We ran r2SCAN+rVV10 on tetragonal (P42/nmc) Hf0.5Zr0.5O2 with Ce on 12.5% of the cation sites (clamped to the polar phase's (111) plane at 0% biaxial strain, in its own lowest orientation, one quasi-random Hf14Zr14Ce4O64 cell) (remark: the tetragonal cell is distorted, and is tetragonal only on average) and found that its volume per cation is 34.27 Å^3 and its average biaxial film stress σ$_f$ (compressive negative) is -0.3 GPa. When surface decomposition of SiH$_2$CH$_2$CHCH$_2$* to SiHCH$_2$CHCH$_2$* + H* on the Si termination of NiSi$_2$(111) is calculated with rev-vdW-DF2 (remark: this method missed its lab check; the saddle is mainly another motion than the bond's breaking), the activation energy from the adsorbed reactant is 0.60 eV. We ran r2SCAN meta-GGA on Ir interstitial in a-Ru$_{50}$Zr$_{50}$ (relaxation started from the biggest holes in the network, averaged over sites) (remark: not checked against measurements; a learned potential made the glass) and found that its dissolution energy relative to bulk Ir is -0.90 eV and its saddle-point solution energy of the lowest-barrier hop vs. bulk Ir is 0.21 eV. When an O atom (bonded to 2 In and 2 Zn; 3.41 Å from the defect) at an O vacancy holding one H (charge -1; as H on metal; the missing O was bonded to 1 In and 2 Ga; nearest metals Zn at 1.7 Å, In at 1.8 Å, In at 2.3 Å, In at 2.4 Å and Ga at 3.5 Å) in amorphous In-Ga-Zn-O (In:Ga:Zn = 4:1:1) is calculated with HSE06 on r2SCAN geometries (remark: such values missed their lab check; a learned potential made the glass; metals trap two of the electrons, and in HSE06 such forms are almost never as stable as charge +1), the ¹⁷O C_Q is 2.78 MHz. We ran HSE06-D3(BJ)//r2SCAN+rVV10 on the reaction N-H* + Ru(tmm)(CO)3 → N-Ru(CO)3(tmm·H)* (Ru(tmm)(CO)3 = tricarbonyl(trimethylenemethane)ruthenium) at a full inhibitor layer of benzotriazole (bound by benzotriazole + NH2* → C6H4N3* + NH3; 3.4 per nm²), less one molecule per cell, on a-Si$_3$N$_4$ surface bearing 4.3 NH$_2$ groups and 4.3 NH groups per nm² (supercell area of 1.16 nm²) (remark: not checked against measurements; its edge-sharing tetrahedra may be unusually reactive; one patch of a glass that a learned potential made; the slab has a lower form) and found that its reaction energy from the separated reactants to the adsorbed products is 0.50 eV. When the gas-phase dissociation MoCl3(OMe)⁻ → MoCl3⁻ + OCH3 is calculated with ωB97M-V//ωB97X-D3(BJ) (remark: not checked against measurements), the fragmentation energy at 0 K is 3.14 eV. We ran CCSD(T)//PBE0-D3(BJ) on the gas-phase reaction Zr(SiMe3)(OMe)3 → Zr(OMe)3 + SiMe3 (remark: not checked against measurements) and found that its bond-breaking enthalpy at 298 K is 246.4 kJ mol⁻¹. When the gas-phase silylation B(CH3)3 + Si2H6 → CH3B(CH3)SiH3 + SiH3CH3 is calculated with transition-state theory with Eckart tunneling on CCSD(T)//ωB97X-D3(BJ) (remark: not checked against measurements), the base-10 logarithm of the limiting high-pressure rate constant k$_∞$ in cm³ molecule⁻¹ s⁻¹ at 100 °C is -39.4, the base-10 logarithm of the limiting high-pressure rate constant k$_∞$ in cm³ molecule⁻¹ s⁻¹ at 200 °C is -34.3, the base-10 logarithm of the limiting high-pressure rate constant k$_∞$ in cm³ molecule⁻¹ s⁻¹ at 300 °C is -30.9 and the base-10 logarithm of the limiting high-pressure rate constant k$_∞$ in cm³ molecule⁻¹ s⁻¹ at 400 °C is -28.4.